Computed values

Sc₂CAs in P6₃/mmc by DFT-PBEsol -> elastic stiffness c33 229.5 GPa, elastic stiffness c44 80.54 GPa, isotropic Poisson ratio (VRH) 0.262, polycrystalline longitudinal sound velocity 6.739 km s⁻¹, isotropic aggregate VS 3.829 km s⁻¹, Debye temperature derived from elastic moduli 505.0 K
La3AsS2 in Immm by hybrid DFT (HSE06) -> DOS within ~0.2 eV of EF 0.356 states/eV per atom, polycrystalline shear modulus in the Voigt-Reuss-Hill approximation 45.91 GPa, Young's modulus (Voigt–Reuss–Hill average) 115.6 GPa, isotropic Poisson ratio (VRH) 0.259, polycrystalline longitudinal sound velocity 4.940 km s⁻¹, isotropic aggregate VS 2.818 km s⁻¹